DFT results

VCrCl4I2 (C2/m) | HSE06 (remark: not the ground state; doubtful: it includes the strain energy of another functional's geometry) | energy of mixing from VCl2I and CrCl2I in the Cmcm structure -1.544 meV/atom
WMnFeAl (F-43m) | MACE-MPA-0 (machine-learned potential) | bulk modulus 218 GPa
Ba3Y4O9 (R3), Pb_Y (site 2 of 4), site fraction 1/8 | PBEsol (remark: doubtful) | net spin moment of the cell 0.875 μB | largest spin moment on one atom 0.117 μB
MgRh4In3 (I4/mmm) | HSE06 | bulk modulus 163 GPa
MnFeCo3NiPd2 (C2/m) | r2SCAN | net magnetic moment 1.74 μB/atom
FeSN (Pmn2_1) | r2SCAN+SOC | density of states within about 0.4 eV of the Fermi level 0.200 states/eV per atom | largest spin moment on one atom 0.809 μB | largest orbital moment on one atom, in size 0.003 μB
(11-20)-oriented Au3Ag surface (P-6m2), film thickness 7.1 Å | PET-OMat-S (machine-learned potential) | surface energy 0.85 J/m2
(110)-oriented CsCl-type cesium hydride surface, film thickness 7.9 Å | WC | calculated smallest direct gap 2.513 eV; vs experiment: CsH (Fm-3m): band gap = 4.4 eV (at zero pressure)